When intermetallic NbWAu$_2$ (Pmmm, no. 47) is calculated with OFR2, the E$_f$ is 0.16 eV/atom. We ran revTPSS on intermetallic YAg$_4$Ga (F$\bar{4}$3m, no. 216) (remark: doubtful: it includes the strain energy of another functional's geometry) and found that its E$_f$ is -0.18 eV/atom. We ran r2SCAN meta-GGA on In4P3Sb (P3m1) and found that its E$_f$ is -0.29 eV/atom. When the barium bismuth oxide Ba$_3$Bi$_2$O$_8$ (R$\bar{3}$m, no. 166) is calculated with DFT (PBEsol), the E$_f$ is -1.79 eV/atom. When the iridium platinum nickel germanide IrPtNi$_2$Ge$_2$ (P4mm, no. 99) is calculated with DFT-LDA (remark: doubtful: it includes the strain energy of another functional's geometry), the E$_f$ is -0.31 eV/atom. When orthorhombic lanthanum tantalate is calculated with DFT (PBEsol), the E$_f$ is -3.29 eV/atom. When gallium niobate (GaNbO$_4$) (P2$_1$2$_1$2, no. 18) is calculated with revTPSS (remark: doubtful: it includes the strain energy of another functional's geometry), the E$_f$ is -2.26 eV/atom. When In2SnTeO8 (Cmmm) is calculated with r2SCAN meta-GGA, the E$_f$ is -1.60 eV/atom. When Ca2Ag3Ga (Cm) is calculated with PET-OMat-S (machine-learned potential), the E$_f$ is -0.36 eV/atom. We ran SCAN+rVV10 on intermetallic NbNi$_6$Ga (P$\bar{6}$m2, no. 187) (remark: doubtful: it includes the strain energy of another functional's geometry) and found that its E$_f$ is -0.23 eV/atom. We ran vdW-DF2 on CdY2ScN (P4/mmm) and found that its E$_f$ is -0.91 eV/atom. When the hafnium germanide Hf$_2$Ge (I4/mcm, no. 140) is calculated with TM, the E$_f$ is -0.79 eV/atom. When AlZrSiN (P6$_3$mc, no. 186) is calculated with SCAN+rVV10, the E$_f$ is -0.40 eV/atom. We ran TPSS on Ge$_3$As$_4$ (P$\bar{4}$3m, no. 215) and found that its E$_f$ is 0.00 eV/atom. We ran HSE06 hybrid DFT on intermetallic Ca$_2$Pd$_2$In (Immm, no. 71) (remark: doubtful: it includes the strain energy of another functional's geometry) and found that its E$_f$ is -0.81 eV/atom. When Be$_2$Zn$_2$TeS$_3$ (Cm, no. 8) is calculated with r2SCAN meta-GGA, the E$_f$ is -0.90 eV/atom.